(110) MoTa$_2$Ti surface (F-43m), slab: large / r2SCAN / adsorption energy of F by r2SCAN -2.297 eV
TaHfSi (I4/mmm) / r2SCAN+rVV10 / volume 17.6 Å³ per atom
ReZr$_{15}$O$_{32}$ (P1) / r2SCAN / formation energy -3.58 eV per atom
ZnNi$_6$Mn (P4/mmm) / r2SCAN / density 8.87 g/cm³ / energy above competing phases 14 meV/atom / cohesive energy 4.23 eV/atom / states at Fermi level 0.58 per eV per atom
AlGaNb$_4$C$_2$ (P-6m2) / r2SCAN / density 7.05 g/cm³ / energy above competing phases 4 meV/atom / cohesive energy 6.51 eV/atom / states at Fermi level 0.42 per eV per atom
TiNF (titanium nitride fluoride) (Pmmn), temperature: 300, carriers: electrons, doping: 19 / r2SCAN / mobility of electrons at 300 K by AMSET along the second-best axis 100 cm²/(V s) / share of polar phonons in the pure crystal's scattering of electrons at 300 K 91 % / rate at which polar phonons scatter electrons in the pure crystal at 300 K 25.8 per ps / mobility with 10¹⁹ electrons per cm³ at 300 K by AMSET 63 cm²/(V s) / conductivity with 10¹⁹ electrons per cm³ at 300 K by AMSET 101 S/cm / peak power factor with electrons at 300 K by AMSET along the best axis 25.0 μW/(cm K²)
CdSc$_3$N (Pm-3m) / r2SCAN / bulk modulus 111 GPa
CuCrP$_2$S$_6$ (copper chromium thiophosphate) (C2/c) / r2SCAN+rVV10 / barrier to sliding 1.46 meV/Å² / barrier to sliding, at the harder gap if there are two 1.46 meV/Å²